Computed values

Within HSE12s, a neutral vacant chromium site (14-fold site) in Cr8Rh (I4/mmm) (27-atom cell) is found to have a density of states within about 0.4 eV of the Fermi energy of 0.624 states/eV per atom.
Within PET-OMat-S (machine-learned potential), In5Sn3 (P4/mmm) (remark: doubtful: it relaxed to a cell whose proportions differ from the given one's by over 8%) is found to have a formation energy per atom of 0.00 eV per atom.
Be2MgSe3 (Cc) was studied in PBEsol, where its formation energy per atom equals -0.90 eV per atom.
GeHfN2O(010) surface (Cc) (12.3 Å film) was studied in MACE-MPA-0 (machine-learned potential), where its surface formation energy equals 1.25 J m⁻².